| Compound | Space group | System | Functional | Remark | Result |
|---|---|---|---|---|---|
| γ-Ge3N4 | - | p-type conduction | r²SCAN with spin–orbit coupling | - | absolute Seebeck coefficient S(T = 600 K) at doping level N = 1e+18 cm⁻³ 840 uV/K; absolute Seebeck coefficient S(T = 600 K) at doping level N = 1e+19 cm⁻³ 641 uV/K; absolute Seebeck coefficient S(T = 600 K) at doping level N = 1e+20 cm⁻³ 443 uV/K; absolute Seebeck coefficient S(T = 600 K) at doping level N = 1e+21 cm⁻³ 246 uV/K |
| stibnite Sb2S3 | Pnma | p-type conduction | r²SCAN with spin–orbit coupling | - | absolute Seebeck coefficient S(T = 600 K) at doping level N = 1e+18 cm⁻³ 684 uV/K; absolute Seebeck coefficient S(T = 600 K) at doping level N = 1e+19 cm⁻³ 486 uV/K; absolute Seebeck coefficient S(T = 600 K) at doping level N = 1e+20 cm⁻³ 295 uV/K; absolute Seebeck coefficient S(T = 600 K) at doping level N = 1e+21 cm⁻³ 128 uV/K |
| Ga2Te3 | I41md | electrons | HSE06 with spin–orbit coupling | - | absolute Seebeck coefficient S(T = 600 K) at doping level N = 1e+18 cm⁻³ -600 uV/K; absolute Seebeck coefficient S(T = 600 K) at doping level N = 1e+19 cm⁻³ -403 uV/K; absolute Seebeck coefficient S(T = 600 K) at doping level N = 1e+20 cm⁻³ -216 uV/K; absolute Seebeck coefficient S(T = 600 K) at doping level N = 1e+21 cm⁻³ -70 uV/K |
| K3AuGe4 | Pmmn | p-type conduction | HSE06 with spin–orbit coupling | - | absolute Seebeck coefficient S(T = 600 K) at doping level N = 1e+18 cm⁻³ 650 uV/K; absolute Seebeck coefficient S(T = 600 K) at doping level N = 1e+19 cm⁻³ 451 uV/K; absolute Seebeck coefficient S(T = 600 K) at doping level N = 1e+20 cm⁻³ 255 uV/K; absolute Seebeck coefficient S(T = 600 K) at doping level N = 1e+21 cm⁻³ 102 uV/K |
| C12H10Cl2HgN2O4 | P-1 | electrons | r²SCAN with spin–orbit coupling | The electrons are so heavy that they may hop rather than move in bands, which the calculation assumes | absolute Seebeck coefficient S(T = 600 K) at doping level N = 1e+18 cm⁻³ -728 uV/K; absolute Seebeck coefficient S(T = 600 K) at doping level N = 1e+19 cm⁻³ -529 uV/K; absolute Seebeck coefficient S(T = 600 K) at doping level N = 1e+20 cm⁻³ -332 uV/K; absolute Seebeck coefficient S(T = 600 K) at doping level N = 1e+21 cm⁻³ -145 uV/K |
| Sr2Mg2P3 | C2/m | p-type conduction | r²SCAN with spin–orbit coupling | The undoped crystal's own electrons and holes change the coefficient by 10 μV/K or more up to 10¹⁹ per cm³ at 900 K, and the second set's often at heavier doping and lower temperature too. Those values hang on the gap, and on giving electrons and holes the same relaxation time. r2SCAN usually makes a gap too narrow. HSE06 gives these bands a gap of 1.10 eV | absolute Seebeck coefficient S(T = 600 K) at doping level N = 1e+18 cm⁻³ 588 uV/K; absolute Seebeck coefficient S(T = 600 K) at doping level N = 1e+19 cm⁻³ 397 uV/K; absolute Seebeck coefficient S(T = 600 K) at doping level N = 1e+20 cm⁻³ 205 uV/K; absolute Seebeck coefficient S(T = 600 K) at doping level N = 1e+21 cm⁻³ 30 uV/K |
| Bi2WO6 | C2/m | p-type conduction | HSE06 with spin–orbit coupling | - | absolute Seebeck coefficient S(T = 600 K) at doping level N = 1e+18 cm⁻³ 738 uV/K; absolute Seebeck coefficient S(T = 600 K) at doping level N = 1e+19 cm⁻³ 539 uV/K; absolute Seebeck coefficient S(T = 600 K) at doping level N = 1e+20 cm⁻³ 341 uV/K; absolute Seebeck coefficient S(T = 600 K) at doping level N = 1e+21 cm⁻³ 147 uV/K |
| Se2S | P1 | holes | r²SCAN with spin–orbit coupling | The undoped crystal's own electrons and holes change the coefficient by 10 μV/K or more up to 10¹⁸ per cm³ at 900 K, and the second set's often at heavier doping and lower temperature too. Those values hang on the gap, and on giving electrons and holes the same relaxation time. r2SCAN usually makes a gap too narrow. HSE06 gives these bands a gap of 1.95 eV | absolute Seebeck coefficient S(T = 600 K) at doping level N = 1e+18 cm⁻³ 733 uV/K; absolute Seebeck coefficient S(T = 600 K) at doping level N = 1e+19 cm⁻³ 535 uV/K; absolute Seebeck coefficient S(T = 600 K) at doping level N = 1e+20 cm⁻³ 339 uV/K; absolute Seebeck coefficient S(T = 600 K) at doping level N = 1e+21 cm⁻³ 158 uV/K |
| Cu2In2Te3S | C2 | electrons | HSE06 with spin–orbit coupling | - | absolute Seebeck coefficient S(T = 600 K) at doping level N = 1e+18 cm⁻³ -307 uV/K; absolute Seebeck coefficient S(T = 600 K) at doping level N = 1e+19 cm⁻³ -139 uV/K; absolute Seebeck coefficient S(T = 600 K) at doping level N = 1e+20 cm⁻³ -92 uV/K |
| TlPbI3 | Cmcm | p-type conduction | r²SCAN with spin–orbit coupling | - | absolute Seebeck coefficient S(T = 600 K) at doping level N = 1e+18 cm⁻³ 653 uV/K; absolute Seebeck coefficient S(T = 600 K) at doping level N = 1e+19 cm⁻³ 456 uV/K; absolute Seebeck coefficient S(T = 600 K) at doping level N = 1e+20 cm⁻³ 265 uV/K; absolute Seebeck coefficient S(T = 600 K) at doping level N = 1e+21 cm⁻³ 97 uV/K |
| ordered GaSb0.5As0.5 | I-42d | electron carriers | HSE06 with spin–orbit coupling | - | absolute Seebeck coefficient S(T = 600 K) at doping level N = 1e+18 cm⁻³ -333 uV/K; absolute Seebeck coefficient S(T = 600 K) at doping level N = 1e+19 cm⁻³ -228 uV/K; absolute Seebeck coefficient S(T = 600 K) at doping level N = 1e+20 cm⁻³ -142 uV/K |
| LaSb3O9 | Cmcm | p-type conduction | r²SCAN with spin–orbit coupling | - | absolute Seebeck coefficient S(T = 600 K) at doping level N = 1e+18 cm⁻³ 703 uV/K; absolute Seebeck coefficient S(T = 600 K) at doping level N = 1e+19 cm⁻³ 505 uV/K; absolute Seebeck coefficient S(T = 600 K) at doping level N = 1e+20 cm⁻³ 307 uV/K; absolute Seebeck coefficient S(T = 600 K) at doping level N = 1e+21 cm⁻³ 116 uV/K |